Calculated properties

Be8CoIrAl2 in P-4m2, +1% uniaxial deformation along [100] | r²SCAN | volume per atom 9.2 Å^3/atom
KNaAl2Ge2 in P4mm | r²SCAN | volume per atom 23.8 Å^3/atom
Sc2Pt9Ga in P4/mmm | r²SCAN | volume per atom 15.5 Å^3/atom
CuC2N3 in Cmcm, +2% uniaxial strain along [001] | r2SCAN+D3(BJ) | volume per atom 12.8 Å^3/atom
fluorite HfO2 | rVV10+U | B0 246 GPa [experiment: HfO2 (PbCl2 type, Pnma): bulk modulus = 340 GPa]
AuCuBr6 in R-3 | B3PW91 (remark: doubtful) | calculated lowest direct band-gap energy E_dir 0.808 eV
ZrVGe in I4/mmm | BEEF-vdW | average DOS within approximately ±0.2 eV of the Fermi level 0.585 states/eV per atom
InBiS2 in R-3m | WC | elastic stiffness constant C33 215.6 GPa | elastic stiffness constant C44 4.94 GPa | VRH Poisson's ratio 0.372
YbMnIn5 in P4/mmm | GGA-PBEsol (remark: doubtful) | degree of spin polarisation around EF -24.64 %
K3Na2AuO2Te in P-4m2 | GGA-PBEsol | elastic stiffness constant C13 15.10 GPa | elastic stiffness constant C33 70.41 GPa | elastic stiffness constant C44 6.19 GPa | VRH Poisson's ratio 0.312 | longitudinal acoustic velocity (polycrystalline average) 3.444 km s⁻¹ | isotropic aggregate VS 1.799 km s⁻¹
Zr4N in Pm-3m | r²SCAN | ΔHf -0.81 eV atom⁻¹
UBi2 in P4/nmm | TASK (remark: not the ground state) | magnetic moment per atom 0.74 μ_B/atom
Ti2SnSiO8 in Imm2 | GGA-PBEsol | ΔHf -2.59 eV atom⁻¹
Hf4InGa in Cmmm | r²SCAN | ρ 11.98 g/cm³ | nearest-neighbor distance averaged over all atoms 2.973 angstrom | lattice parameter along the a axis 4.822 angstrom | unit cell dimension b 10.71 angstrom | c lattice constant 4.826 angstrom | ⟨d⟩ from the Ga site to its 14 NNs 3.191 angstrom
TiTe2 in P6_3/mmc | rev-vdW-DF2 | ΔHf -0.60 eV atom⁻¹ [experiment: TiTe2 (P-3m1): formation enthalpy = -50.9 kcal/mol]
Cr2TaNbC4 in Imma, Imma atomic arrangement with 62% mixed pairs | HSE (remark: not the ground state) | average DOS within approximately ±0.4 eV of the Fermi level 0.160 states/eV per atom | degree of spin polarisation around EF 7.87 % | highest spin magnetic moment among all atomic sites 2.558 μB